First-principles data

sapphire (Al₂O₃), Al-site Sb, charge -3, spin 1/2, about C1 symmetry, nucleus: Al with 6 O at 1.86 to 2.06 Å, 2.75 Å from the atom with the most spin; HSE (remark: this charge is never the stable one; the isotropic part lacks core polarization); a_iso(²⁷Al): 97.1 MHz; axial hyperfine coupling constant b of ²⁷Al with A∥ = a + 2b: 8.28 MHz
AlN, Al-site P, charge +1, spin 1/2, about Cs symmetry, nucleus: Al with 4 N at 1.87 to 1.93 Å, 3.18 Å from the atom with the most spin; PBEsol on HSE06 geometries (remark: this charge is never the stable one; the isotropic part lacks core polarization); a_iso(²⁷Al): 82.0 MHz; axial hyperfine coupling constant b of ²⁷Al with A∥ = a + 2b: 3.91 MHz